First-principles data

* ordered Mg0.2Zn0.8S0.6Se0.4 [No. 119]: revPBE0 calculated band gap 3.8 eV